Computed values

compound & symmetry & case & functional & remark & result \\
\hline
monoclinic Ti$_5$O$_8$ & Cm, #8 & - & r²SCAN & the magnetic order is undecided & maximum atomic magnetic moment μ$_{max}$ 0.23 Bohr magnetons; J$_s$ 0.03 T; abs(P(E$_F$)) 31 %; energetic preference for ferromagnetism over the lowest-lying alternative ordering -0.4 meV per magnetic atom \\
Ni2GeSi & P21/m & - & phonons alone in r²SCAN, at 300 K & - & electronic mean free path ℓ at T = 300 K from r²SCAN, with any spin–orbit coupling correction included 13.2 nm; r2SCAN electron-phonon resistivity at 300 K, SOC-corrected where applicable 10.31 micro-ohm cm \\
Ba4ZrO6 & R-3c & - & r²SCAN with independent particles and HSE06's gap, at 589 nm & - & optical birefringence at λ = 589 nm (provided ħω is below the direct bandgap) 0.036; refractive index n at 589 nm (below the direct band gap) 2.01 \\
orthorhombic perovskite ScAlO$_3$ & - & gap: HSE06 & the Bethe-Salpeter equation (on r²SCAN's bands, from HSE06's gap) & - & optical gap (first bright exciton, based on the HSE06 fundamental gap) 5.91 eV \\
Tl3Ni4InO14 & R-3m & - & r²SCAN+U & - & theoretical density 8.53 g/cm³; formation energy with respect to competing phases 62 meV atom⁻¹ \\
rhombohedral In$_3$SeS$_3$ & R$\bar{3}$m, #166 & - & r²SCAN+rVV10 & only rough, in a semimetal & principal plasma energy ratio ħω_p,mid/ħω_p,max 1 \\
GdLuO3 & R-3 & temperature: 300 & Boltzmann equation in r²SCAN & without scattering by spins & r2SCAN direction-averaged lattice thermal conductivity κ$_L$ at 300 K 11.0 W/(m K); κ$_{lat}$ along the lowest-conductivity axis (T = 300 K, BTE, r²SCAN) 10.29 W/(m K); max/min LTC anisotropy at 300 K (DFT-r2SCAN + BTE) 1.11 \\
MgSi4C4 & P63/mmc & - & HSE06 & - & total magnetic moment per atom 0.00 Bohr magnetons per atom \\
ZrSn2O6 & Pbcn & - & HSE06 & - & calculated bandgap energy 4.33 eV \\
hexagonal ordered W$_{0.75}$Mo$_{0.25}$Te$_2$ & P6$_3$/mmc, #194 & temperature: 300 & r²SCAN+rVV10 & - & κ$_L$ along c at 300 K (r2SCAN-BTE) 2.52 W/(m K) \\
trigonal Fe$_5$F$_{18}$ & P$\bar{3}$1m, #162 & temperature: 300 & Boltzmann equation in r²SCAN+U & - & r2SCAN+U BTE mode-averaged phonon linewidth normalized by frequency at 300 K 3.20 %; off-diagonal share of the phonon thermal conductivity at 300 K in an r2SCAN+U BTE calculation 14.94 % \\
trigonal Mg$_2$CdTe$_3$ & P3m1, #156 & - & r²SCAN+rVV10 & - & total magnetic moment per atom 0.00 Bohr magnetons per atom \\